Within r2SCAN+U, NiMg4O5 (R-3m) (temperature: 300) is found to have a relative weight of four-phonon processes in the scattering of heat-conducting phonons at 300 K (r2SCAN+U Boltzmann transport) of 8.2 % and a thermal-conductivity-weighted median phonon mean free path Λ_50 at 300 K (Boltzmann transport, r2SCAN with Hubbard U) of 18.0 nm.
Within DFT-r2SCAN, a (001)-oriented surface of Be2LiNa2F7 (P-421m) is found to have a surface energy γ of 0.5 J/m².
A (100)-oriented surface of TaMnO4 (Cmmm) was studied in DFT-r2SCAN, where its E_vac − E_VBM equals 6.4 eV.
Within HSE06+D3, Bi2SF4 (R-3m) is found to have a calculated minimum direct band gap of 3.67 eV, a crystal density of 8.52 g/cc and a decomposition energy (negative if stable) of 79 meV per atom.
A (211)-oriented surface of Zn2AsCl (I-42d) was studied in r2SCAN+rVV10, where its surface energy γ equals 0.5 J/m².
Within AMSET without the carriers' screening of phonons (r2SCAN's bands fitted to HSE06's, with spin-orbit coupling), InBP2 (I-42d) (temperature: 300, bands: hse06, carriers: holes, doping: 19) is found to have a hole mobility at 300 K (AMSET) of 193 cm² V⁻¹ s⁻¹, a second-best-axis μ_p at 300 K computed with AMSET of 185 cm² V⁻¹ s⁻¹, a relative contribution of polar optical phonons to hole scattering in the pure crystal at 300 K of 86 %, a polar optical phonon scattering rate of holes in the pure crystal at 300 K of 15.6 per ps, an AMSET-calculated mobility at 300 K for a hole concentration of 10¹⁹ cm⁻³ of 86 cm² V⁻¹ s⁻¹ and a σ (p = 10¹⁹ cm⁻³, 300 K, AMSET) of 138 S/cm.
Within r2SCAN, from the Fermi surface, NdLiTe5Se (P21/m) is found to have an average plasma frequency ω_p of 4.35 eV.
Within Boltzmann equation in PET-OMat, on a structure that the potential relaxed and DFT didn't, V2NaRbSi4O12 (C2/m) (temperature: 300) is found to have a mean lattice thermal conductivity κ_L at 300 K (BTE, machine learning potential) of 9.98 W/m-K, a BTE-calculated κ_latt in the direction of easiest heat flow at 300 K (ML interatomic potential) of 14.90 W/m-K, a LTC in the most thermally resistive direction at 300 K from the phonon Boltzmann equation with MLIP force constants of 0.93 W/m-K, a max-to-min anisotropy ratio of the phonon thermal conductivity at 300 K from BTE calculations with a machine-learned force field of 16.00, an average lattice thermal conductivity without isotope scattering at 300 K from the Boltzmann transport equation with a machine-learned interatomic potential of 10.03 W/m-K and an average phonon linewidth-to-frequency ratio at 300 K from the Boltzmann transport equation with a machine-learned interatomic potential of 1.14 %.